Calculated properties

L12 NiAu3 by revTPSS -> electronic density of states near the Fermi level (within about 0.2 eV) 0.701 states/eV per atom, total-energy difference E − E_P4/mmm 51.52 meV/atom
Si3Te4 (space group R-3m) by HSE06 (remark: doubtful) -> electronic density of states near the Fermi level (within about 0.2 eV) 0.491 states/eV per atom
MgAgInSi (space group Cm) by PBEsol+D3 -> electronic density of states near the Fermi level (within about 0.2 eV) 0.336 states/eV per atom, average electron speed at the Fermi level 5.909 10⁵ m/s
CaPd3B (space group P4mm), +1.5% shear strain between [001] and [110] by r2SCAN -> electronic density of states near the Fermi level (within about 0.2 eV) 0.340 states/eV per atom, elastic strain energy 0.143 meV/atom, shearing stress (τ) 0.186 GPa